DFT results

According to Boltzmann equation in the hybrid HSE06, HgZnSn2As4 (space group I-4) (temperature: 300) has an average fractional linewidth Γ/ω at T = 300 K from the HSE06 phonon BTE of 1.34 %. According to Boltzmann equation in the hybrid HSE06, sodalite-type Ca₄Al₆O₁₂S (space group I4̄3m) has an average fractional linewidth Γ/ω at T = 300 K from the HSE06 phonon BTE of 1.59 %. At the Boltzmann equation in the hybrid HSE06 level, SrGa(BO3)F2 (space group P-62c) (temperature: 300) shows an average fractional linewidth Γ/ω at T = 300 K from the HSE06 phonon BTE of 15.13 %. According to Boltzmann equation in the hybrid HSE06, Ba₃Ir₂O₉ (space group R3̄c) (temperature: 300) has an average fractional linewidth Γ/ω at T = 300 K from the HSE06 phonon BTE of 3.63 % and a wave-like tunneling fraction of κL at 300 K from the Boltzmann transport equation with HSE06 of 25.82 %. At the Boltzmann equation in the hybrid HSE06 level, pyrochlore Y₂Hf₂O₇ shows an average fractional linewidth Γ/ω at T = 300 K from the HSE06 phonon BTE of 25.22 %. According to Boltzmann equation in the hybrid HSE06, A-site-ordered perovskite SrCu₃Sn₄O₁₂ has an average fractional linewidth Γ/ω at T = 300 K from the HSE06 phonon BTE of 1.09 %. At the Boltzmann equation in the hybrid HSE06 level, BaGa₂As₂O₇ (space group R32) shows an average fractional linewidth Γ/ω at T = 300 K from the HSE06 phonon BTE of 28.01 %. According to Boltzmann equation in the hybrid HSE06, NaBa₂ReO₆ (space group I4/m) (temperature: 300) has an average fractional linewidth Γ/ω at T = 300 K from the HSE06 phonon BTE of 8.21 %. According to Boltzmann equation in the hybrid HSE06, Li3OCl (space group Pm-3m) (temperature: 300) has an average fractional linewidth Γ/ω at T = 300 K from the HSE06 phonon BTE of 8.30 %. At the Boltzmann equation in the hybrid HSE06 level, TiV₂O₆ (space group Cm) (temperature: 300) shows an average fractional linewidth Γ/ω at T = 300 K from the HSE06 phonon BTE of 2.80 % and a wave-like tunneling fraction of κL at 300 K from the Boltzmann transport equation with HSE06 of 6.00 %. At the Boltzmann equation in the hybrid HSE06 level, NiSO₄ (space group Pnma) (temperature: 300) shows an average fractional linewidth Γ/ω at T = 300 K from the HSE06 phonon BTE of 4.28 % and a wave-like tunneling fraction of κL at 300 K from the Boltzmann transport equation with HSE06 of 18.85 %. According to Boltzmann equation in the hybrid HSE06, SrLaAlO₄ (space group P2₁2₁2₁) has an average fractional linewidth Γ/ω at T = 300 K from the HSE06 phonon BTE of 8.67 %.